Calculated properties

PBE+D3(BJ) predicts that a neutral sulfur monovacancy (site 1 of 2) in ordered In₀.₇₅Ga₀.₂₅Se₀.₅S₀.₅ [P3m1] (32-atom cell) has a mean outward shift of the defect site's first shell of neighbours of -0.233 Å and a largest shift of a host atom of 0.234 Å.
PBEsol predicts that the eta-TiNi₃ (0001) surface (18.7 Å film) has a work function of 4.6 eV.
PBE predicts that the (100) surface of Ti4NbN5 [I4/m] (13.5 Å film) has a work function of 2.9 eV.
PBEsol gives the Pt (001) surface (11.8 Å film) a work function of 5.8 eV. Experimentally, Pt (Fm-3m) has a work function of 5.6 eV (before Cs adsorption).
PBE+D3(BJ) gives the (100) surface of SrGa4 [I4/mmm] (8.8 Å film) (remark: doubtful) a density of states within about 0.2 eV of the Fermi level of 0.385 states/eV per atom.
PBE gives a (100) surface slab of RbGaF₄ (about 7 Å thick (on the ordered crystal's own axes), with Cl for the outermost F) an electron affinity of 2.8 eV.
PBE gives TiRh [R3̄m] a density of states within about 0.2 eV of the Fermi level of 0.954 states/eV per atom and a mean Fermi velocity of 4.363 10⁵ m/s.
PBEsol predicts that ScGa₃In₂N₆ [Pm] has a mean distance from Sc to its 6 nearest neighbours of 2.222 Å and a mean distance from Ga to its 6 nearest neighbours of 2.174 Å.